Simulation summary

Crystal  System  Method  Remark  Result
amorphous HfO2 with 6.7 OH per nm²  reaction O-H* + Hf(NMe2)4 → O-Hf(NMe2)3* + HNMe2 (Hf(NMe2)4 = tetrakis(dimethylamido)hafnium) at a full inhibitor layer of methoxytrimethylsilane (bound by SiMe3(OMe) + H* → SiC3H9* + CH4O; 2.5 per nm²), less one molecule per cell,, 1.19 nm² cell  ωB97M-V//r²SCAN+rVV10  not checked against measurements; from a constrained structure, not a true saddle; one patch of a glass that a learned potential made  E_TS − E(separated reactants) -1.36 eV; ΔE_TS = E_TS(with inhibitor) − E_TS(without inhibitor), best site on each surface 0.77 eV
clean (100) surface of TiN  reaction Ru(EtCp)(dmpd) → Ru(dmpd)* + EtCp* (Ru(EtCp)(dmpd) = (2,4-dimethylpentadienyl)(ethylcyclopentadienyl)ruthenium) at a full inhibitor layer of ethanol (bound by EtOH → C2H5O* + ½ H2; 6.7 per nm²), 1.78 nm² cell  r²SCAN+rVV10  not checked against measurements; a surface atom is drawn up, over an unknown barrier; from a constrained structure, not a true saddle  E_TS − E(separated reactants) 5.80 eV; activation energy from the adsorbed state 6.34 eV; ΔE_TS = E_TS(with inhibitor) − E_TS(without inhibitor), best site on each surface 5.53 eV